DFT results

| Compound | Space group | System | Functional | Remark | Result |
|---|---|---|---|---|---|
| F-terminated Ge(100)-(2×1) (one F per dimer atom) | - | etch step (*Ge)2(*GeF)GeF + H2O(g) → (*Ge)2GeF(OH) + *GeHF (H2O breaking the Ge-Ge dimer bond), 1.28 nm² cell | RPBE//r2SCAN+rVV10 | r2SCAN+rVV10 missed its lab check on barriers | activation barrier (from the adsorbed state) 0.85 eV; transition-state energy (relative to the separated reactants) 0.68 eV; reverse barrier 0.61 eV |
| theta-Al<sub>2</sub>O<sub>3</sub> | C2/m, monoclinic | O-site N neighboring H at an interstitial site, charge -1, spin 1/2, on the O site with 3 Al at a mean 1.83 Å, about Cs symmetry, nucleus: O with 3 Al at 1.79 to 1.86 Å, 2.39 Å from the atom with the most spin, mean of 2 alike | DFT-HSE06 | this charge is never the stable one | principal ¹⁷O hyperfine value (smallest in size) -63.9 MHz; principal ¹⁷O hyperfine value (middle in size) -64.3 MHz; principal ¹⁷O hyperfine value (largest in size) -78.2 MHz; core-polarization part of the isotropic ¹⁷O hyperfine coupling 2.34 MHz |
| HfZrO4 | Pc | Mg on Hf's site next to Ti on Hf's site, polar orthorhombic phase, Hf and Zr in alternate (001) planes, charge -1, spin 1/2, about C1 symmetry, nucleus: O with 1 Mg at 2.10 Å, 1 Hf at 2.28 Å and 1 Zr at 2.29 Å, with the most spin | r2SCAN on HSE06 geometries | this charge is never the stable one; in a test radical the isotropic part was over 25% off the all-electron value | isotropic ¹⁷O hyperfine coupling a -95.9 MHz; axial ¹⁷O hyperfine coupling b (A∥ = a + 2b) -119 MHz |
| In2O3 (Ia-3) with Te on 3.12% of the In sites (9.5×10²⁰ cm⁻³) | - | periodic array of neutral dopants, site beside 6 O, at the undoped r2SCAN lattice, site symmetry 3, no spin-orbit coupling | TASK on r2SCAN geometries | the same calculation in HSE06 missed its lab check; another form is close in energy, and other methods may prefer it | calculated change in the band gap on doping (between the host-like band edges) 0.269 eV |
| β-ZrF<sub>4</sub>(100) surface | - | reaction Zr* + 4 F* + 4 Htfac(g) → Zr vacancy + Zr(tfac)4(g) + 4 HF(g) (tfac = trifluoroacetylacetonate) at a top Zr atom (originally bonded to 6 F), 1.54 nm² cell | HSE06-D3(BJ)//r2SCAN+rVV10 | r2SCAN+rVV10 missed its lab check on which materials etch | overall reaction energy per atom removed 2.97 eV |
| elementary step SiHCl<sub>3</sub>* → SiCl<sub>3</sub>* + H* on CoSi(100) (Co/Si termination, PF<sub>3</sub> precoverage 4.3 nm⁻²) | - | 1.17 nm² cell | harmonic transition-state theory on optB88-vdW//rev-vdW-DF2 | the same calculation in rev-vdW-DF2 missed its lab check on clean surfaces' barriers; may be too fast, as any rise to the separated fragments isn't counted | log10 of the reaction probability per collision from the gas (300 °C, if the layer doesn't block it) -0.4 |
| •Ga≡N3 defect near the interface of SiO<sub>2</sub> on polar-face Al<sub>0.25</sub>Ga<sub>0.75</sub>N | - | 0.6 Å into the Al0.25Ga0.75N from interface 1, the metal face, (0001), of Al0.25Ga0.75N against SiO2, total charge 0, reaction: Ga-H + H′2 → Ga-H′ + HH′ | DFT-r2SCAN | one path at one site in one model; more than one step, with one saddle converged; not checked against measurements | forward barrier 0.52 eV; reverse barrier 0.52 eV |
| P occupying a Ru site at the coincidence-site-lattice Σ9 (221)[1-10] symmetric tilt boundary in CsCl-type RuAl | - | one solute atom per 0.80 nm² | DFT-PBEsol | not checked against measurements; the fracture surfaces are metastable | Rice-Wang change in the work of separation per solute atom (negative if embrittling) (solute at its most stable site on either fracture surface) -1.91 eV |